Calculated properties

crystal; space group; case; method; remark; result
zircon-type ZrSiO₄; -; N-on-O substitution, total magnetic moment 1 μB for q = +4 and 2 μB for q = +3; HISS; "it has rearranged away from the named sites; the same atoms are lower as another defect; one charge is never the lowest (negative U); this method missed its lab check"; "transition level (4+/3+) above E_v 3.53 eV; transition level (4+/3+) below E_c 3.88 eV"
interstitial Pt in amorphous Ti₃₈B₂₅N₃₇; -; largest interstitial voids as initial sites, relaxed, arithmetic mean over sites; r2SCAN meta-GGA; "this method missed its lab check; a learned potential made the glass; other atoms move most in some hops; some hops don't start from their lowest state; single hops understate the barrier to diffusion"; "lowest single-hop migration barrier 1.25 eV; saddle-point solution energy of the lowest-barrier hop vs. bulk Pt 1.75 eV"
hydroxyl-covered anatase TiO₂(001) with a terminal OH density of 4.7 × 10¹⁴ cm⁻²; -; "C atom (in C4H10AlO; bonded to 3 H and C; one of 2 alike) of the adsorbed product of the step O-H* + AlMe2(OiPr) → O-AlMe(OiPr)* + CH4, areal coverage of 0.78 per square nanometer"; r2SCAN on r2SCAN+rVV10 geometries; "the real surface's full reconstruction is left out; the product may have lower forms"; "net Bader charge of the carbon atom in the ground state 0.04 e; Q_Bader of C (final state, incl. core-hole charge) -1.10 e; Bader electrons gained by the adsorbate upon core-hole creation (overestimates the charge transfer) 0.07"
O interstitial near the amorphous ZrO₂/amorphous Al₂O₃ interface; -; 5.3 Å inside a-ZrO₂ from interface 1, Zr coordination number 3 (q = +2) and 3 (q = -2); r2SCAN meta-GGA; "one site in one model; the defect moves or rebonds away from this site; not converged with the cell's size; its depth differs with its charge; the same calculation in HSE06 missed its lab check"; effective electron correlation energy, U_eff, of the defect in charge state +1 -0.38 eV
amorphous InGaZnO4 of low density (5.24 g/cm³); -; "In atom (bonded to 4 O; 3.17 Å from the defect) at an O vacancy with one H 3.1 Å away (charge -1; as H on metal; the missing O was bonded to 1 In, 2 Ga and 1 Zn; the metals nearest to the vacant site are Zn at 1.6 Å, In at 2.0 Å, Ga at 2.3 Å, In at 3.2 Å and Ga at 3.4 Å)"; HSE06 on r2SCAN geometries; "such values missed their lab check, which had only other elements; a learned potential made the glass; it may ionize in a larger cell; metals trap two of the electrons, and in HSE06 such forms are almost never as stable as charge +1"; ¹¹⁵In quadrupole coupling C_Q (eQV_zz/h) 259 MHz
gas-phase dissociation Zr(NMe2)3(O2CH)⁻ → Zr(NMe2)3 + O2CH⁻; -; -; ωB97M-V//ωB97X-D3(BJ); "not checked against measurements; the ion is at best metastable"; dissociation energy D_0 2.12 eV
bare monoclinic-phase HfO₂ (001) substrate; -; "O atom (in C6H15O3Si; bonded to C and Si, and to Hf of the surface; O-C 1.45 Å, O-Si 1.63 Å, O-surface Hf 2.68 Å) of reacted Si(OEt)4 (split into C6H15O3Si (on Hf and O) and C2H5O (on Hf)), areal coverage of 0.95 per square nanometer"; PBEsol ΔSCF on r2SCAN+rVV10 geometries; "its lab check passed, but had no case like this; the surface is metastable, as it has a lower form; other products may be lower"; "BE(O 1s) relative to E_vac of the surface prior to adsorption (single-line experimental calibration) 538.81 eV; O 1s chemical shift referenced to the substrate's own O 1s line 2.63 eV"
gaseous Co(CO)2(NO)(py)⁻; -; doublet, in loosely held pieces, anion of: dicarbonyl(nitrosyl)(pyridine)cobalt; ωB97X-D3(BJ); -; "minimum Co-C distance 1.763 Å; minimum Co-N distance 1.708 Å"
amorphous oxide with a metal composition of In:Ga:Zn = 5:1:6; -; "Zn atom (bonded to 4 O; 2.00 Å from the defect) at an O vacancy (charge +2; the missing O was bonded to 4 Zn; nearest metals Zn at 2.0 Å, Zn at 2.1 Å, Zn at 2.1 Å, Zn at 2.3 Å and Ga at 3.3 Å)"; HSE06 on r2SCAN geometries; "such values missed their lab check; a learned potential made the glass"; ⁶⁷Zn quadrupolar coupling constant C_Q 34.5 MHz
amorphous oxide with a metal composition of In:Ga:Zn = 3:2:1; -; "O atom (bonded to 3 In and 1 Zn; 3.58 Å from the defect) at an O vacancy (charge 0; the missing O was bonded to 1 In, 2 Ga and 1 Zn; nearest metals Ga at 1.8 Å, In at 1.8 Å, Zn at 2.5 Å, Ga at 2.5 Å and Ga at 3.5 Å)"; r2SCAN meta-GGA; "such values missed their lab check; a learned potential made the glass"; "NQCC C_Q for ¹⁷O 2.30 MHz; asymmetry parameter of the nuclear quadrupole interaction 0.62"
bond scission in CH₃OH* to give CH₃* and OH* on Mo(110) with a pre-existing (CH₃)₃CN adlayer of density 2.9 nm⁻²; -; lateral cell area: 1.75 nm²; optB88-vdW//rev-vdW-DF2; "the same calculation in rev-vdW-DF2 missed its lab check on clean surfaces' barriers; a structure isn't fully relaxed; a lower path, on which other bonds change too, may exist"; "E_TS − E_IS, with the adsorbed reactant as initial state 1.12 eV; E_a,rev (from separately adsorbed products) 3.18 eV; transition-state level on the energy profile, with the gas-phase reactant as zero 0.57 eV"
the reaction Hf(CH3)2Cp2* + H* → Hf(CH3)Cp2* + CH4* on Si-terminated HfSi(210) (axes b < c < a); -; -; rev-vdW-DF2; "this method missed its lab check; the saddle is only one stage's, and another may be higher; DFT didn't follow the whole path"; barrier height from the separately adsorbed reactants 1.51 eV
interstitial Zn in amorphous MoN; -; largest interstitial voids as initial sites, relaxed, arithmetic mean over sites; r2SCAN meta-GGA; "this method missed its lab check; a learned potential made the glass; some hops end in hardly any well; other atoms move most in some hops; single hops understate the barrier to diffusion"; "lowest single-hop migration barrier 1.02 eV; saddle-point solution energy of the lowest-barrier hop vs. bulk Zn 1.89 eV"
Cs adatom on free-standing O-doped 1H-WS₂ monolayer (one upper-face S replaced by O); -; -; r2SCAN+rVV10; this method missed its lab check; "depth of the deepest binding site below the free-atom energy (positive if bound) 2.22 eV; transition-state energy relative to the isolated atom, for passage through the sheet 12.45 eV; formation energy at the most stable site, referenced to bulk Cs -1.44 eV; saddle-point energy for Cs permeation through the sheet, relative to bulk Cs 13.23 eV; ΔE at the most stable site, relative to an adatom on the defect-free sheet -0.52 eV; energy of the penetration transition state referenced to the adatom on the pristine sheet 14.14 eV"
Zn on Hf's site near the interface of amorphous HfO2 on amorphous InGa3Zn2O8; -; 5.6 Å into the amorphous HfO2 from interface 2, at a site bonded to 7 O; r2SCAN meta-GGA; "one site in one model; includes a wider rearrangement of the stack; involves a charge at which the stack's own anions bond to each other; not converged with the cell's size; the same calculation in HSE06 missed its lab check"; "effective electron correlation energy, U_eff, of the defect in charge state +1 -0.28 eV; effective electron correlation energy, U_eff, of the defect in charge state 0 0.58 eV; effective electron correlation energy, U_eff, of the defect in charge state -1 -0.01 eV"
Y-doped rocksalt ZnO with Y on 4.17% of cation sites and charge-compensating cation vacancies on 2.08%; -; fully relaxed Zn₄₅Y₂O₄₈ supercell, one special quasi-random structure; r2SCAN+rVV10; -; "average effective coordination number of Y 5.9; mean bond distance of Y to its bonded neighbours 2.230 Å; average effective coordination number of Zn 5.9; mean bond distance of Zn to its bonded neighbours 2.129 Å; average effective coordination number of O 5.8; mean bond distance of O to its bonded neighbours 2.132 Å"
initially clean buckled-dimer Si(100)-p(2×2) with 13.5 F atoms added per nm²; -; one impact of a neutral 15 eV Ar atom, θ_i = 0°, aim point 0.1 Å off the centre of the largest gap between the top atoms, impact parameters 1.44 Å to F (0.5 Å below the top) and 0.89 Å to Si (3.5 Å below the top), T = 0 K; r2SCAN molecular dynamics; "not checked against measurements; one trajectory, not a mean"; "E_kin(reflected Ar) 2.18 eV; final-to-initial energy ratio of scattered Ar 14.6 %; exit angle of the scattered Ar from the surface normal 13 deg; angle through which the reflected Ar projectile is deflected from its original direction 167 deg"
HZO; Pc; Sr-on-Hf substitution, ferroelectric orthorhombic phase with alternating (001) planes of Hf and Zr, q = -1, S = 1/2, near-C1 symmetry; HSE06 hybrid DFT; this charge is never the stable one; "total spin population on the Hf atoms -0.02 electrons; total spin population on the O atoms 1.00 electrons; total spin population on the Sr atoms 0.02 electrons; total spin population on the Zr atoms -0.01 electrons"
aqueous-phase oxidation of the silicon–germanium bond in SiH₃-GeH₃ (a model cluster for SiGe) using H₂O₂ as the oxidant along with HF; -; 3 extra explicit H2O, preassociated etchant at 1 mol/L, multistep oxidation; ωB97M-V/SMD//B3LYP-D4; "this method missed its lab check; the change with temperature is unreliable; ωB97M-V's barriers for Ge and SiGe are far above those from measured etch rates"; "Gibbs free energy barrier at 80 °C (largest rise from the reactants or any preceding minimum) 140.0 kJ mol⁻¹; log10 of the Eyring rate constant per bond (s⁻¹) at 80 °C and 1 M preassociated etchant -7.8"
transition state of the gas-phase protolysis MoO2Cl2 + CH3C(O)OH → MoO2(CH3C(O)O)Cl + HCl; -; S = 0 pathway; ωB97X-D3(BJ); -; "H-Cl distance (forming bond) 1.34 Å; Mayer bond index for the forming H-Cl bond 0.82"
gaseous V(SH)4; -; name: tetrakis(sulfanyl)vanadium; binary-encounter-Bethe (BEB) theory on G0W0 levels//ωB97X-D3(BJ); not checked against measurements; "peak electron-impact total ionization cross section (TICS) 20.8 Å²; peak position of the electron-impact ionization cross section 64 eV"
cubic Y2O3; Ia-3; interstitial O, net spin 1 μB at charge +1 and 0 μB at charge 0; HSE06 hybrid DFT; "the host also self-traps holes; such energies were too low in their lab check"; vertical absorption energy for exciting a valence band electron to the defect at charge +1 2.41 eV
bare Co(0001) surface; -; C atom (bonded to O, and to 3 Co of the surface) of intact adsorbed CO, areal coverage of 1.19 per square nanometer; r2SCAN ΔSCF on r2SCAN+rVV10 geometries; not checked against measurements; "ΔBE(C 1s) vs. C bonded to O in CO(g) (adsorbate-free surface work function Φ added) -6.11 eV; C 1s BE shift, initial-state part (adsorbate-free surface WF added, reference: C bonded to O in gas-phase CO) 0.21 eV; C 1s BE shift due to final-state effects, referenced to C bound to O in CO vapor (WF of the adsorbate-free surface added to the BE) -6.32 eV"
amorphous oxide with a metal composition of In:Ga:Zn = 1:1:2; -; "O atom (bonded to 2 In and 2 Zn; 2.87 Å from the defect) at an O vacancy (charge +2; the missing O was bonded to 4 In; nearest metals In at 2.3 Å, In at 2.4 Å, In at 2.4 Å, Zn at 2.8 Å and In at 3.3 Å)"; LAK on r2SCAN geometries; "such values missed their lab check; a learned potential made the glass; includes a lasting rearrangement of the glass"; NQCC C_Q for ¹⁷O -2.26 MHz